Computed values

The ($\mathrm{V_{Zn}}$–$\mathrm{V_{Zn}}$) defect complex in InGaZnO$_{4}$ (P2/m) (Ga and Zn ordered in rows, charge -1, spin 1/2, about C1 symmetry, nucleus: In with 5 O at 2.09 to 2.18 Å, 3.23 Å from the atom with the most spin) was studied in hybrid DFT (HSE06) (remark: the isotropic part lacks core polarization), where its smallest-magnitude principal component of the indium-115 hyperfine interaction equals -4.66 MHz, its intermediate-magnitude principal value of the ¹¹⁵In hyperfine tensor equals -6.78 MHz and its largest-magnitude principal value of the ¹¹⁵In hyperfine tensor equals -7.03 MHz. The ($\mathrm{O_{i}}$–$\mathrm{O_{i}}$) defect complex in bixbyite In$_{2}$O$_{3}$ (charge +1, spin 1/2, about C1 symmetry, nucleus: In with 6 O at 2.11 to 2.24 Å, 4.63 Å from the atom with the most spin) was studied in hybrid DFT (HSE06) (remark: the isotropic part lacks core polarization), where its smallest-magnitude principal component of the indium-115 hyperfine interaction equals -5.71 MHz, its intermediate-magnitude principal value of the ¹¹⁵In hyperfine tensor equals -6.46 MHz and its largest-magnitude principal value of the ¹¹⁵In hyperfine tensor equals -6.49 MHz.